Calculations on a neutral Bi-on-Sb antisite (BiSb) in a sheet of BiSbSeTe₂ (20-atom simulation cell, with respect to the elemental phases) with PET-OMat-S (machine-learned potential) yield a formation energy E_f of -0.26 eV.